1. HfO$_2$/SiO$_2$/(110) Si heterostructure, Si dangling bond (backed by three Si, a centre of the Pb family) (charge +1; 0.5 Å into the Si from the Si/SiO2 interface at the channel's upper face; nearest its centre are Si at 0.0 Å, O at 2.0 Å and Si at 2.3 Å) in a stack: PBEsol on HSE06 geometries (remark: atoms' shifts narrowly missed their lab check; one small model of the interface) defect-induced initial-state Si 2p core-level shift for one atom 0.0 Å from the defect center 1.92 eV, defect-induced initial-state O 1s core-level shift for one atom 2.0 Å from the defect center 2.26 eV, defect-induced initial-state Si 2p core-level shift for one atom 2.3 Å from the defect center 0.34 eV, defect-induced Si 2p core-level binding energy shift (initial-state approximation, single atom at 2.4 Å from the defect centre, lower-valued of 2 groups there) 0.37 eV, defect-induced initial-state Si 2p binding-energy shift for one atom 2.4 Å from the defect center (higher-valued of 2 site types at that distance) 0.70 eV, defect-induced initial-state O 1s core-level shift for one atom 3.0 Å from the defect center 0.32 eV
2. clean (101) surface of TiO$_2$ (anatase, I4_1/amd), etch step CH2F2(g) → CH2F (on 1 O and 1 Ti) + F (on 1 Ti) (CH2F2 breaking its C-F bond), periodic slab with a lateral area of 1.16 nm²: rev-vdW-DF2//r²SCAN+rVV10 (remark: not checked against measurements) forward barrier from the adsorbed state 1.24 eV, saddle-point energy relative to the separated-reactant asymptote 0.78 eV, E$_a$,rev 1.96 eV, ΔE‡_overall (maximum of E$_j$ − E$_i$ with state j after state i) 1.24 eV
3. pristine Cu(100), ordered monolayer of the phosphonic acid C8H19O3P (R-PO(OH)2 → RPO3H* + ½ H2, R = octyl): rev-vdW-DF2 (remark: not checked against measurements; a small difference, which magnifies errors) differential reaction energy per molecule from 3.94 to 4.51 molecules/nm² (negative = favorable) -3.4 eV
4. gas-phase dissociative electron attachment e⁻ + (CH2SiCl2)2 → C2H3Cl4Si2 (SMILES Cl[Si]1(Cl)[CH][Si](Cl)(Cl)C1) + H⁻, parent molecule: 1,1,3,3-tetrachloro-1,3-disilacyclobutane: B2GP-PLYP-D3(BJ)//ωB97X-D3(BJ) (remark: not checked against measurements) thermochemical threshold at 0 K 3.65 eV
5. unsupported 6-cation-layer (001) slab cleaved from ferroelectric o-HfO$_2$ (Pca21), P along [001], double-sided H$_2$O adsorption (3 per face) with 1 H⁺ removed at P+ and re-adsorbed at P−, all per 26 Å² cell: PBEsol on r²SCAN+rVV10 geometries (remark: not checked against measurements; some molecules are loosely bound and turn easily; sensitive to the arrangement of H) vacuum level on the side the polarization points toward minus that on the opposite side 1.07 eV
6. a-InGaZnO$_4$ obtained at a quenching rate of 270 K ps⁻¹, In atom (bonded to 5 O; to 6 O without the defect; 3.68 Å from the defect) at interstitial H (charge +1; as a hydroxyl; nearest metals Ga at 2.5 Å, In at 2.7 Å, Zn at 3.0 Å, In at 3.2 Å and Ga at 3.6 Å): HSE06 on r²SCAN geometries (remark: such values missed their lab check, which had only other elements; a learned potential made the glass; the sign means little, as η is near 1) ¹¹⁵In nuclear quadrupole coupling constant (C_Q) 200 MHz
7. interstitial hydrogen near the interface between amorphous SiO$_2$ and the underlying amorphous InGaZnO$_4$, 4.0 Å from interface 2 in a-InGaZnO$_4$, bonded to 1 O for q = +1 and to 1 Ga for q = -1: HISS (remark: one site in one model; a metastable level in HSE06; the same calculation in HSE06 missed its lab check) 0/-1 CTL referenced to the VBM of amorphous InGaZnO$_4$ 2.07 eV
8. tetragonal HfO$_2$:Si (P42/nmc, Si at 6.25% of cations), lattice-matched to the polar phase's (001) plane under +3% biaxial strain, own minimum-energy orientation, cation disorder from a single Hf$_{30}$Si$_2$O$_{64}$ SQS: r2SCAN (remark: not checked against measurements; the tetragonal cell is distorted, and is tetragonal only on average) average high-frequency dielectric constant ε$_∞$ 4.44
9. tetragonal (P42/nmc) HfO2 with Ti on 6.25% of the cation sites, clamped to the polar phase's (111) plane at -3% biaxial strain, in its own lowest orientation, one quasi-random Hf30Ti2O64 cell: LDA (remark: not checked against measurements; the tetragonal cell is distorted, and is tetragonal only on average) shortest axis of the pseudocubic unit cell 5.018 Å, b$_{pc}$ (a$_{pc}$ ≤ b$_{pc}$ ≤ c$_{pc}$) 5.031 Å, largest of the three pseudocubic cell lengths 5.221 Å
10. near-interface As dangling bond backed by Al, Ga and In (one each) in an Al$_2$O$_3$ on As-terminated In$_{0.5}$Ga$_{0.5}$As(001) stack, 1.1 Å into the In0.5Ga0.5As from interface 1, the upper As-terminated (001) face of In0.5Ga0.5As against Al2O3, total charge 0, reaction: among the atoms of As• + H2O, a step that breaks O-H and forms As-H: LC-ωPBE (remark: one path at one site in one model; a more direct path may be much lower; may include a change elsewhere in the stack; not checked against measurements) forward barrier height 0.39 eV
11. wurtzite zinc(II) oxide (No. 186), F–N complex (F$_\text{O}$–N$_\text{O}$), charge 0, Cs symmetry, local vibrational mode: the 4th highest of 4, mostly of atoms other than the defect's N and F, in a phonon gap: r2SCAN kinetic energy fraction of the mode localized on a Zn neighbor at 1.88 Å from the defect N 0.21, squared amplitude of the normalised mass-weighted eigenvector on a Zn atom 1.91 Å from the defect N, larger of 2 such values 0.20, kinetic energy fraction of the mode localized on the smaller contributor of the 2 Zn neighbors at 1.91 Å from the defect N 0.20, kinetic energy fraction of the mode localized on a Zn neighbor at 1.94 Å from the defect N 0.13, proportion of the vibrational mode's kinetic energy localised on the fluorine of the defect 0.05
12. normal Hf-O bond near the interface of a-HfO$_2$ on a-In$_3$GaZn$_2$O$_8$, 1.7 Å into the amorphous HfO2 from interface 1, total charge 0, reaction: among the atoms of Hf-O + H2, a step that breaks Zn-O and H-H and forms In-H, Zn-O and O-H: RPBE (remark: one path at one site in one model; not checked against measurements) energy of the reaction-path starting point relative to the neutral site and H$_2$ at infinite separation 0.70 eV, energy of the reaction-path end point relative to the neutral site and H$_2$ at infinite separation 0.74 eV
13. W-doped InGaZnO$_4$ (R3m, 6.25% of In sites, 7.7×10²⁰ cm⁻³), crystal with Ga and Zn in separate layers, periodic array of neutral dopants, at the undoped r2SCAN lattice, site symmetry 3m, no spin-orbit coupling: LAK on r²SCAN geometries (remark: not checked against measurements; its carriers are neither clearly free nor bound) mean energy of the minority-spin W d level in the conduction band (above the valence band edge) 5.27 eV, bottom of the minority-spin W d level in the conduction band (above the valence band edge) 5.03 eV, top of the minority-spin W d level in the conduction band (above the valence band edge) 5.95 eV, occupancy of the minority-spin W d level in the conduction band 0.0 %, share on W of the minority-spin W d level in the conduction band 43 %
14. elementary step AlHF$_2$* + * → AlHF* + F* on Ru(0001): rev-vdW-DF2 (remark: this method missed its lab check) forward barrier E$_a$,fwd, referenced to the adsorbed reactant 0.97 eV, saddle-point energy with respect to the gaseous reactant -1.44 eV
15. single Mn atom on freestanding monolayer 1H-WSe$_2$ with an O_Se substitutional defect in the upper face, at the saddle point for penetration through the sheet: r²SCAN+rVV10 atom height above the monolayer mid-plane -0.05 Å, electrons lost by Mn according to Bader charge analysis 0.65 e, local magnetic moment on the Mn atom from Hirshfeld partitioning 2.43 μ_B, net magnetic moment (spin) 3 μ_B, shortest Mn–O distance d$_{min}$ 2.15 Å, shortest Mn–W distance d$_{min}$ 2.28 Å
16. second transition state of attack by aqueous HF with H$_3$O⁺ on the GeO$_2$ model cluster Ge(OH)$_3$-OGe(OH)$_3$ (Ge–O cleavage pathway), 3 further explicit waters, etchant at 1 mol/L, its parts already together, associative path; at this point: H transfer: ωB97M-V/SMD//B3LYP-D4 Ge(central)–O(leaving) Wiberg index 0.48, IAO charge on the central Ge atom 1.78 e, IAO charge on the leaving O -0.86 e
17. interstitial H in amorphous Ga-Zn oxide (Ga:Zn = 2:1), 168-atom sample no. 5, Fermi level at the conduction band minimum, against ½H2: HSE06 (remark: a learned potential made the glass; not checked against measurements) defect formation energy at the lowest-energy site, q = +1 -0.14 eV, E$_{form}$ at the most stable site (q = -1, hydride only for q = -1) -0.68 eV
18. reaction 3 RhSi(s) + SiH4(g) → Rh3Si4(s) + 2 H2(g): optB88-vdW//rev-vdW-DF2 (remark: not checked against measurements) E$_{elec}$(products) − E$_{elec}$(reactants) -0.15 eV, Gibbs free energy of reaction at 200 °C and 1 bar partial pressure of each gas -0.66 eV, Gibbs free energy of reaction at 300 °C and 1 bar partial pressure of each gas -0.75 eV, Gibbs free energy of reaction at 400 °C and 1 bar partial pressure of each gas -0.85 eV
19. gas-phase dissociative electron attachment e⁻ + Sb(vinyl) → Sb⁻ + C2H3: CCSD(T)//ωB97X-D3(BJ) (remark: not checked against measurements) thermochemical threshold at 0 K 1.39 eV
20. amorphous SiO$_2$ surface with an OH density of 4.1 nm⁻², tetraisopropoxohafnium adsorbed on a full inhibitor layer of (dimethylamino)trimethylsilane (bound by SiMe3(NMe2) + H* → SiC3H9* + C2H7N; 2.8 per nm²), less one molecule per cell,, lateral cell area: 1.45 nm²: r²SCAN+rVV10 (remark: crowded by its periodic images; one patch of a glass that a learned potential made; the slab has a lower form) shortest distance from the molecule's Hf to an inhibitor's H 2.90 Å, z(Hf, precursor) − z(top heavy atom, undisturbed layer) 2.2 Å, Q$_{Bader}$(adsorbate) 0.01 e
21. amorphous In-Ga-Zn oxide (In:Ga:Zn = 1:2:1), O atom (neighbours Ga at 1.83 Å (which has 4 O), Ga at 1.85 Å (3 O); 2.67 Å from the defect) at interstitial H (charge -1; as H on metal; nearest metals Ga at 1.5 Å, Ga at 2.7 Å, In at 2.8 Å, Ga at 3.0 Å and Ga at 3.0 Å): r2SCAN (remark: not checked against measurements; a learned potential made the glass; usually not the lowest form at this charge; includes a lasting rearrangement of the glass; without the cell's charged background, about 0.2 eV higher per unit of positive charge; with the core hole its sign may differ) initial-state O 1s core-level shift (CLS) from the mean O binding energy in the defect-free film -0.68 eV, initial-state chemical shift of the O 1s XPS binding energy from the same atom's defect-free value -0.13 eV
22. non-crystalline In–Ga–Zn oxide with [In]:[Ga]:[Zn] = 3:1:1, In atom (neighbours O at 2.06, 2.16 and 2.20 Å; H at 1.70 Å; nearest metal Zn at 3.02 Å; 1.7 Å from the defect) at an O vacancy holding two H (charge 0; as two H on metals; the missing O was bonded to 3 In and 1 Ga; nearest metals Ga at 1.8 Å, In at 2.3 Å, In at 2.7 Å, In at 2.7 Å and In at 3.4 Å): LAK ΔSCF on r²SCAN geometries (remark: not checked against measurements; a learned potential made the glass) In 3d XPS binding energy shift vs. the mean over In atoms in the defect-free film -0.10 eV
23. freestanding ZrO$_2$ membrane with (010) faces and 6 cation layers, derived from the monoclinic P21/c polymorph, surface excess of 2 O per 27 Å² on each side, as peroxo species: r²SCAN+rVV10 (remark: not checked against measurements) in-plane polar displacement of cations relative to anions at the film centre (magnitude) 0.048 Å, magnitude of the out-of-plane cation off-centering relative to the anions at the slab center 0.000 Å
24. a vacancy of S in free-standing monolayer 1T-HfS2: HSE06 (remark: the spin is unsure; a carrier spreads over the cell; such sites, shapes and spins missed their lab check) total spin magnetization for charge state 0 0.0 μ_B